Computed values

At the HSE06 ΔSCF on r²SCAN+rVV10 geometries level, a surface Hf atom (bonded to 6 O, and to O of the adsorbate; 1.9 Å below the adsorbate-free surface's top heavy atom) beside the adsorbed product of the step O-H* + Ti(OiPr)4 → O-Ti(OiPr)3* + iPrOH on hydroxylated m-HfO₂(1̄11) surface with terminal OH, bridging OH and H₂O coverages of 2.3, 2.3 and 2.3 nm⁻² (θ = 0.76 nm⁻²) (remark: its lab check passed, but had no case like this; its calibration, in a metal, may not carry over; the product may have lower forms; less sure for a transition metal in a compound) shows a Hf 4f7/2 BE (vs. E_vac of the adsorbate-free surface, one-point calibration to experiment) of 20.93 eV.